Calculated properties

crystal	system	functional	remark	result
amorphous In-Ga-Zn-O (In:Ga:Zn = 2:3:1)	In atom (neighbours O at 2.04, 2.07, 2.09, 2.09 and 2.32 Å; nearest metal Zn at 3.06 Å), defect-free, quenched sample 4	HSE06 ΔSCF on r2SCAN geometries	not checked against measurements; a learned potential made the glass	XPS chemical shift ΔEb of the In 3d level relative to its mean in the defect-free film -0.26 eV
amorphous In-Ga-Zn-O (In:Ga:Zn = 4:2:3)	In atom (with a share of the trapped electrons; neighbours O at 2.13, 2.20, 2.20 and 2.52 Å; nearest metal In at 2.96 Å; 4.1 Å from the defect) at an O vacancy holding one H (charge -1; as H on metal; the missing O was bonded to 1 In, 1 Ga and 1 Zn; nearest metals Ga at 1.8 Å, Zn at 2.5 Å, In at 2.6 Å, Zn at 3.0 Å and In at 3.5 Å)	LAK ΔSCF on r2SCAN geometries	not checked against measurements; a learned potential made the glass; it may ionize in a larger cell; metals trap two of the electrons, and in HSE06 such forms are almost never as stable as charge +1; without the cell's charged background, about 0.2 eV higher per unit of positive charge	XPS chemical shift ΔEb of the In 3d level relative to its mean in the defect-free film -0.63 eV
underdense amorphous InGaZnO4 of density 5.53 g/cm³	nearest metal to an H on metal at an O vacancy holding one H (charge -1; with two electrons trapped on metals)	HSE06 ΔSCF on r2SCAN geometries	not checked against measurements; a learned potential made the glass; without the cell's charged background, about 0.2 eV higher per unit of positive charge; some sites may ionize in a larger cell; some sites aren't minima in HSE06; most sites are probably less stable than at charge +1	In 3d BE shift vs. the defect-free film's In mean (average of 4 In sites) -0.03 eV; minimum In 3d core-level binding-energy shift over 4 In sites (relative to the In mean in the defect-free film) -0.20 eV; ΔBE(In 3d) relative to the In mean in the defect-free film (max of 4 In sites) 0.10 eV
a-Al2O3/bixbyite In2O3(001)	In atom (bonded to 5 O at 2.08 to 2.26 Å; 2.7 Å from the defect's centre; 0.8 Å into the bixbyite In2O3 from the interface) at an O vacancy with added F (charge +1; 1.4 Å into the amorphous Al2O3 from the interface) in a stack	r2SCAN ΔSCF on HSE06 geometries	atoms' shifts narrowly missed their lab check; one small model of the interface	core-level In 3d binding-energy shift (relative to the mean line inside the bixbyite In2O3 without the defect) 0.77 eV
amorphous In-Zn oxide (In:Zn = 2:1)	In atom (neighbours O at 2.09, 2.16, 2.19, 2.23 and 2.32 Å; H at 1.87 Å; nearest metal In at 3.00 Å; 1.87 Å from the defect) at interstitial H (charge -1; as H on metal; nearest metals In at 1.9 Å, In at 1.9 Å, In at 2.5 Å, In at 3.1 Å and In at 3.4 Å)	LAK ΔSCF on r2SCAN geometries	not checked against measurements; a learned potential made the glass; the structure isn't a minimum in HSE06; usually not the lowest form at this charge; includes a lasting rearrangement of the glass; without the cell's charged background, about 0.2 eV higher per unit of positive charge	XPS chemical shift ΔEb of the In 3d level relative to its mean in the defect-free film -0.01 eV
amorphous In-Ga-Zn oxide (In:Ga:Zn = 3:1:1)	In atom (with a share of the trapped electrons; neighbours O at 2.12, 2.16 and 2.25 Å; nearest metal Zn at 2.80 Å; 1.58 Å from the defect) at an O vacancy with one H 2.2 Å away (charge -1; as H on metal; the missing O was bonded to 2 In and 1 Zn; the metals nearest to the vacant site are In at 1.6 Å, Zn at 1.7 Å, In at 2.4 Å, Ga at 3.3 Å and In at 3.5 Å)	r2SCAN ΔSCF	not checked against measurements; a learned potential made the glass; it may ionize in a larger cell; metals trap two of the electrons, and in HSE06 such forms are almost never as stable as charge +1; without the cell's charged background, about 0.2 eV higher per unit of positive charge	XPS chemical shift ΔEb of the In 3d level relative to its mean in the defect-free film -0.43 eV
atomistic model 2 of the all-amorphous SiO2-on-InGaZnO4 stack	In atom (bonded to 5 O at 2.06 to 2.27 Å and 1 F at 2.37 Å; bonded to the added F; 2.6 Å into the amorphous InGaZnO4 from the interface) at an O vacancy with added F (charge +1; 1.9 Å into the amorphous InGaZnO4 from the interface) in a stack	PBEsol ΔSCF on HSE06 geometries	atoms' shifts narrowly missed their lab check; one small model of the interface	ΔBE (In 3d, same atom, with defect minus without) 0.25 eV; initial-state contribution to the In 3d core-level shift relative to the same atom without the defect 0.24 eV; final-state contribution to the In 3d core-level shift relative to the same atom without the defect 0.01 eV
amorphous In-Ga-O with In:Ga = 1:2	In atom (neighbours O at 2.05, 2.11, 2.18 and 2.23 Å; H at 1.71 Å; nearest metal Ga at 3.21 Å; 1.71 Å from the defect) at an O vacancy holding one H (charge -1; as H on metal; the missing O was bonded to 2 In and 1 Ga; nearest metals In at 1.6 Å, Ga at 1.8 Å, In at 2.5 Å, Ga at 3.1 Å and Ga at 3.3 Å)	HSE06 ΔSCF on r2SCAN geometries	not checked against measurements; a learned potential made the glass; metals trap two of the electrons, and in HSE06 such forms are almost never as stable as charge +1; without the cell's charged background, about 0.2 eV higher per unit of positive charge	XPS chemical shift ΔEb of the In 3d level relative to its mean in the defect-free film -0.67 eV
amorphous In-Ga-Zn oxide (In:Ga:Zn = 10:1:1)	metal atom (of those within 4 Å) whose 1s level changes most at interstitial H (charge +1)	HSE06 ΔSCF on r2SCAN geometries	not checked against measurements; a learned potential made the glass; without the cell's charged background, about 0.2 eV higher per unit of positive charge; some sites aren't minima in HSE06; some sites include a lasting rearrangement of the glass	In 3d BE shift vs. the defect-free film's In mean (average of 22 In sites) 0.10 eV; minimum In 3d core-level binding-energy shift over 22 In sites (relative to the In mean in the defect-free film) -0.37 eV; ΔBE(In 3d) relative to the In mean in the defect-free film (max of 22 In sites) 0.62 eV; In 3d core-level shift (CLS) averaged over the 8 sites with 5 O as bonded neighbours and referenced to the mean In binding energy in the defect-free film 0.21 eV; In 3d core-level shift (CLS) averaged over the 13 sites with 6 O as bonded neighbours and referenced to the mean In binding energy in the defect-free film 0.02 eV
am-In2O3	In atom (neighbours O at 2.05, 2.11, 2.16 and 2.19 Å; H at 1.88 Å; nearest metal In at 3.25 Å; 1.88 Å from the defect) at interstitial H (charge -1; as H on metal; nearest metals In at 1.9 Å, In at 2.7 Å, In at 2.9 Å, In at 3.1 Å and In at 3.2 Å)	r2SCAN ΔSCF	not checked against measurements; a learned potential made the glass; usually not the lowest form at this charge; without the cell's charged background, about 0.2 eV higher per unit of positive charge	XPS chemical shift ΔEb of the In 3d level relative to its mean in the defect-free film -0.43 eV
amorphous In-Ga-Zn-O (In:Ga:Zn = 4:1:1)	In atom (neighbours O at 2.10, 2.13, 2.14 and 2.15 Å; H at 1.85 Å; nearest metal In at 3.15 Å; 1.85 Å from the defect) at an O vacancy with one H 2.5 Å away (charge -1; as H on metal; the missing O was bonded to 4 In; the metals nearest to the vacant site are In at 1.9 Å, In at 2.0 Å, In at 2.0 Å, In at 2.4 Å and In at 3.7 Å)	HSE06 ΔSCF on r2SCAN geometries	not checked against measurements; a learned potential made the glass; the structure isn't a minimum in HSE06; it may ionize in a larger cell; metals trap two of the electrons, and in HSE06 such forms are almost never as stable as charge +1; includes a lasting rearrangement of the glass; without the cell's charged background, about 0.2 eV higher per unit of positive charge	XPS chemical shift ΔEb of the In 3d level relative to its mean in the defect-free film -0.01 eV
amorphous In-Ga-Zn-O (In:Ga:Zn = 5:1:3)	In atom (with a share of the trapped electrons; neighbours O at 2.12, 2.14, 2.31 and 2.56 Å; nearest metal In at 2.83 Å; 1.66 Å from the defect) at an O vacancy holding one H (charge -1; as H on metal; the missing O was bonded to 2 In and 2 Zn; nearest metals In at 1.7 Å, In at 2.0 Å, Zn at 2.3 Å, Zn at 2.9 Å and Ga at 3.6 Å)	r2SCAN ΔSCF	not checked against measurements; a learned potential made the glass; it may ionize in a larger cell; metals trap two of the electrons, and in HSE06 such forms are almost never as stable as charge +1; without the cell's charged background, about 0.2 eV higher per unit of positive charge	XPS chemical shift ΔEb of the In 3d level relative to its mean in the defect-free film -0.14 eV